Simulation summary

When NaHg (space group I4/mmm, No. 139) is calculated with PBEsol, the net magnetization is 0.00 Bohr magnetons per atom.
We ran r²SCAN+rVV10 on La4P3Se (space group Pm-3m, No. 221) and found that its net magnetization is 0.00 Bohr magnetons per atom.
When CsHgI2Br (space group Pmm2, No. 25) is calculated with r²SCAN+rVV10, the net magnetization is 0.00 Bohr magnetons per atom.
When LiTlI (space group P4/nmm) is calculated with r2SCAN, the net magnetization is 0.00 Bohr magnetons per atom.
We ran r²SCAN+rVV10 on ordered Na2W0.5Mo1.5O7 (space group C2/c, No. 15) and found that its net magnetization is 0.00 Bohr magnetons per atom.
When RhIr (space group Fd-3m, No. 227) is calculated with r2SCAN, the net magnetization is 0.00 Bohr magnetons per atom.
When LuHO (space group F-43m, No. 216) is calculated with r²SCAN+rVV10, the net magnetization is 0.00 Bohr magnetons per atom.
We ran HSE06 on Li4BN2(N3) (space group Cmmm, No. 65) and found that its net magnetization is 0.00 Bohr magnetons per atom.
We ran r2SCAN on NbMoCo (space group Fmmm, No. 69) and found that its net magnetization is 0.00 Bohr magnetons per atom.
We ran r²SCAN+rVV10 on BiI2Cl (space group Immm, No. 71) and found that its net magnetization is 0.00 Bohr magnetons per atom.
When CaGe3Te4 (space group Pm-3m) is calculated with r²SCAN+rVV10, the net magnetization is 0.00 Bohr magnetons per atom.
We ran r²SCAN+rVV10 on PdPtSn2Se2 (space group P21, No. 4) and found that its net magnetization is 0.00 Bohr magnetons per atom.
We ran r2SCAN on Y3Fe2Ge3 (space group Cmcm, No. 63) and found that its net magnetization is 0.00 Bohr magnetons per atom.
When Pb(HCO2)2 (space group P21/c, No. 14) is calculated with r2SCAN, the net magnetization is 0.00 Bohr magnetons per atom.
When VSiP (space group P4/nmm) is calculated with r2SCAN, the net magnetization is 0.00 Bohr magnetons per atom.
When LiBr3·H2O (space group Cm, No. 8) is calculated with r²SCAN+rVV10, the net magnetization is 0.00 Bohr magnetons per atom.